Calculated properties

At the r2SCAN+rVV10 level, the reaction Ti-O + H2O → Ti-OH + H-O of one molecule with one Ti-O bond in SrTiO3 in non-crystalline form (at the bond with the lowest transition state found) (remark: barely checked against measurements; a learned potential made the glass; probably about 0.2 eV too low, to judge by coupled cluster on molecules; the search is unsure in glasses with a metal; the molecule may have easier ways to react; the attacked bond doesn't fully break; a higher saddle may lie on the way; includes the molecule's move from another atom, where it may react more easily) shows an E_act with respect to the molecule's most favorable state next to the bond of 0.29 eV.
At the optB88-vdW//rev-vdW-DF2 level, the loss of one H atom from adsorbed BH3 to the Ru(10-11) surface, leaving BH2* and H* (remark: not checked against measurements) shows a ΔE of reaction with adsorbates at infinite separation of -0.26 eV.
At the B2GP-PLYP-D3(BJ)//ωB97X-D3(BJ) level, gaseous CrI2 (name: chromium diiodide) (remark: not checked against measurements; an electronic state is unsure) shows a vertical ionization potential of 9.18 eV.
According to HSE06 on r2SCAN geometries, an O atom (bonded to 1 In and 3 Zn at 1.95 to 2.21 Å) in amorphous In-Zn-O with In:Zn = 1:3 (defect-free, quenched sample 2) (remark: such values missed their lab check; a learned potential made the glass) has a NQCC C_Q for ¹⁷O of -2.32 MHz.
According to transition-state theory on r2SCAN+rVV10 with PBEsol's prefactor, an isolated Rh adatom at a close-packed step edge of Ta(110) (remark: this method missed its lab check on barriers; the program warned about an electronic state; the slab's magnetism may be an artefact) has a hopping rate per path for step descent at 25 °C of 9.4e-16 s⁻¹, a hopping rate per path for step descent at 100 °C of 2.8e-10 s⁻¹, a hopping rate per path for step descent at 250 °C of 0.00048 s⁻¹ and a hopping rate per path for step descent at 400 °C of 1.4 s⁻¹.
According to RPBE//r2SCAN+rVV10, the etch step (*Ge)2(*SiH)GeH + HF(g) → (*Ge)2GeHF + *SiH2 (HF breaking the Ge-Si dimer bond) on 2×1-reconstructed Si0.5Ge0.5(100) surface, one H per dimer atom (1.22 nm² cell) (remark: not checked against measurements; one random arrangement of the alloy) has an adsorption energy of the reactant in the initial state, negative when bound of 0.04 eV and a reaction energy relative to the separated reactants of -0.12 eV.
At the optB88-vdW//r2SCAN+rVV10 level, the reaction O-H* + Ru(EtCp)2 → O-Ru(EtCp)* + EtCpH (Ru(EtCp)2 = bis(ethylcyclopentadienyl)ruthenium) at a full inhibitor layer of (dimethylamino)trimethylsilane (bound by SiMe3(NMe2) + H* → SiC3H9* + C2H7N; 2.5 per nm²), less one molecule per cell, on disordered RuO2 layer on Ru(0001), with 3.8 OH per nm² (a model of ruthenium's native oxide) (1.57 nm² cell) (remark: not checked against measurements; its electronic state is in doubt; one patch of a glass that a learned potential made; the separated products may be too high) shows a reaction energy from the separated reactants to the separated products of 0.38 eV.
According to HSE06 on r2SCAN geometries, an O atom (bonded to 1 In, 1 Ga and 1 Zn; 3.00 Å from the defect) at an O vacancy holding one H (charge -1; as H on metal; the missing O was bonded to 1 In, 1 Ga and 2 Zn; nearest metals Zn at 1.9 Å, Zn at 1.9 Å, In at 2.5 Å, Ga at 2.9 Å and In at 3.4 Å) in amorphous indium gallium zinc oxide with an atomic ratio of In:Ga:Zn = 1:1:2 (remark: such values missed their lab check; a learned potential made the glass; it may ionize in a larger cell; metals trap two of the electrons, and in HSE06 such forms are almost never as stable as charge +1; includes a lasting rearrangement of the glass) has a NQCC C_Q for ¹⁷O of 4.14 MHz.
According to rev-vdW-DF2, MoO on Mo/N-terminated β-Mo2N(001) has a shortest bond from adsorbate Mo to surface Mo of 2.59 Å, a minimum adsorbate–surface O–Mo distance of 2.02 Å and a Mo–O bond length in the adsorbate of 1.83 Å.
According to DFT-r2SCAN, the nitrogen-on-oxygen substitutional defect in amorphous indium-gallium-zinc oxide (In:Ga:Zn molar ratio of 10:1:1) (charge 0, with N bonded to Zn at 1.97 Å, In at 2.15 Å, In at 2.17 Å) (remark: a learned potential made the glass) has an atoms-in-molecules (AIM) charge on that nitrogen atom of -1.13 e.
At the r2SCAN-D4//ωB97X-D3(BJ) level, gaseous OsS2 (name: osmium disulfide) (remark: not checked against measurements) shows a vertical ionization potential of 8.65 eV, an adiabatic ionization potential of 8.60 eV, an EA_v of 2.46 eV and an adiabatic EA of 2.74 eV.
According to LAK on r2SCAN geometries, an H atom (of a hydroxyl; nearest O at 0.990 and 1.61 Å; its O has Zn at 2.01 Å (which has 4 O), In at 2.17 Å (5 O), Zn at 2.32 Å (5 O)) at interstitial H (charge +1; as a hydroxyl; nearest metals Zn at 2.4 Å, Zn at 2.4 Å, In at 2.5 Å, Zn at 2.8 Å and In at 2.9 Å) in amorphous indium gallium zinc oxide with an atomic ratio of In:Ga:Zn = 5:1:6 (remark: such values missed their lab check, which had only other elements; a learned potential made the glass) has a ²H quadrupole coupling C_Q (eQV_zz/h) of 0.211 MHz and an electric-field-gradient (EFG) asymmetry η of 0.07.
According to HSE06 ΔSCF on r2SCAN geometries, interstitial N in β-Si3N4 (P63/m) (charge -3, atom: Si with 4 N at 1.64 to 1.77 Å, 5.2 Å from the defect) (remark: such values missed their lab check; the frozen core may make Si's shifts 10 to 20% too large) has a Si 2p XPS chemical shift relative to the defect-free host of -1.81 eV.
At the scalar-relativistic PBE0 level, an isolated pair of neutral Ta and Bi atoms (lowest electronic state found, head-on collision, by centre-of-mass energy) (remark: not checked against measurements; lacks spin-orbit coupling, which matters here) shows a closest-approach distance at 1 eV of 2.078 Å, a closest-approach distance at 3 eV of 1.997 Å, a closest-approach distance at 10 eV of 1.826 Å, a closest-approach distance at 30 eV of 1.592 Å and a closest-approach distance at 100 eV of 1.300 Å.
According to transition-state theory on ωB97M-V//r2SCAN+rVV10, the reaction O-H* + Hf(MeCp)2Me(OMe) → O-Hf(MeCp)2Me* + MeOH (Hf(MeCp)2Me(OMe) = methoxo(methyl)bis(methylcyclopentadienyl)hafnium) on a-HfO2 with an OH site density of 6.7 sites/nm² (1.19 nm² cell, gas at 10 Pa) (remark: not checked against measurements; one patch of a glass that a learned potential made) has an E_A (Arrhenius) for volatile product desorption at 250 °C of 0.57 eV and a log10 of the rate coefficient for desorption of the gaseous product in s⁻¹ at 250 °C of 10.1.
According to DFT-r2SCAN, the bound H–vacancy pair, with the vacancy on the Au site, in cubic Al2Au (Fm-3m, No. 225) (remark: not checked against measurements) has a base-10 logarithm of the number of vacancies per host atom needed to bind half of the hydrogen atoms at 100 °C of -13.3, a base-10 logarithm of the number of vacancies per host atom needed to bind half of the hydrogen atoms at 400 °C of -7.5 and a base-10 logarithm of the number of vacancies per host atom needed to bind half of the hydrogen atoms at 800 °C of -4.8.
According to DFT-PBEsol, cubic C3Y2 (I-43d, No. 220) (r2SCAN structure) has a v_F (Fermi-surface average) of 2.10 ×10⁵ m/s.
According to rev-vdW-DF2, the fragmentation of adsorbed Nb(CH3O)2 into Nb(CH3O) and CH3O adspecies on Si-terminated NbSi2(10-12) (remark: this method missed its lab check; the saddle has no imaginary mode on a rigid slab) has a transition-state energy relative to the adsorbed reactant of 0.12 eV.
At the DFT (LDA) level, monoclinic P21/c HfO2 co-doped with In (3.12%) and Ta (3.12%) on the cation sublattice (stress-free, one quasi-random Hf30InTaO64 cell) shows a mean static relative permittivity at constant strain of 17.7, a lowest principal static dielectric constant at constant strain of 14.4, an ε_2^S (static, ε_1^S ≤ ε_2^S ≤ ε_3^S, principal values) of 18.4 and an ε_max^S (static, largest principal value) of 20.3.
At the r2SCAN+rVV10 level, the reaction C3H9Si* + H2O → C3H10OSi + H* at a full inhibitor layer of (dimethylamino)trimethylsilane (bound by SiMe3(NMe2) + H* → SiC3H9* + C2H7N; 2.8 per nm²) on amorphous SiO2 with 4.1 OH per nm² (1.45 nm² cell) (remark: one patch of a glass that a learned potential made; the slab has a lower form) shows a d_TS(Si–O) of the bond formed in the reaction of 1.89 Å, a d_TS(H–O) of the bond formed in the reaction of 1.51 Å, an O–H separation at the saddle point for the bond that breaks of 1.02 Å, a Si–O separation at the saddle point for the bond that breaks of 2.03 Å, a lower bound on the magnitude of the imaginary vibrational frequency at the transition state of 215 cm-1 and a zero-point energy difference between the transition state and the separated reactants of 0.07 eV.
At the HSE06 ΔSCF on r2SCAN+rVV10 geometries level, a C atom (bonded to 3 H and N; one of 4 alike) of gaseous tetramethylethylenediamine (tmeda) (isolated molecule) shows a C 1s binding energy (referenced to the vacuum level, calibrated to one measured line) of 291.17 eV and an E_B(C 1s) − E_B(C 1s of C bonded to 4 H in gas-phase CH4) of 0.33 eV.
According to DD-PBE0 on HSE06 geometries, substitutional Cu (Cu(C)) in cubic C (Fd-3m, No. 227) (charge -2, spin 1/2, about Cs symmetry, nucleus: Cu with 6 C at 1.78 to 2.49 Å, part of the defect and with the most spin) has a net spin within the atom's Voronoi cell of 0.377 electrons.
According to DFT-r2SCAN, an In atom (bonded to 5 O; to 4 O without the defect; 2.72 Å from the defect) at an O vacancy holding one H (charge -1; as H on metal; the missing O was bonded to 4 In; nearest metals In at 1.9 Å, In at 2.0 Å, In at 2.5 Å, In at 2.7 Å and Ga at 3.6 Å) in InGaZnO4 in a low-density amorphous state at 5.53 g/cm³ (remark: such values missed their lab check, which had only other elements; a learned potential made the glass; metals trap two of the electrons, and in HSE06 such forms are almost never as stable as charge +1; includes a lasting rearrangement of the glass; the sign means little, as η is near 1) has a ¹¹⁵In quadrupolar coupling constant C_Q of 171 MHz and an electric-field-gradient (EFG) asymmetry η of 0.90.
According to transition-state theory on optB88-vdW//r2SCAN+rVV10 (no better than guessing on published processes), the initial uptake of tetrakis(tert-butoxo)hafnium after the inhibitor acetylacetone (enol) (100 Pa; a full layer wherever it stays) on clean (111) surface of copper in comparison with amorphous HfO2 bearing 6.7 OH per square nanometer (precursor at 10 Pa) (remark: r2SCAN+rVV10 missed its lab check on sticking probabilities; first steps on ideal surfaces, not a film's selectivity; one patch of a glass that a learned potential made; the limits are for a further step that takes 1 s or no time; this approach missed its lab check on selectivity; uptake on Cu(111) may be too high; uptake on HfO2 may be too low) has a lower limit of log10 of the uptake-rate ratio Cu(111)/HfO2 at 150 °C of 37.2, a lower limit of log10 of the uptake-rate ratio Cu(111)/HfO2 at 250 °C of 28.8, a lower limit of log10 of the uptake-rate ratio Cu(111)/HfO2 at 350 °C of 23.0, an upper limit of log10(R_Cu(111)/R_HfO2) for uptake at 150 °C of 47.4, an upper limit of log10(R_Cu(111)/R_HfO2) for uptake at 250 °C of 40.1 and an upper limit of log10(R_Cu(111)/R_HfO2) for uptake at 350 °C of 34.3.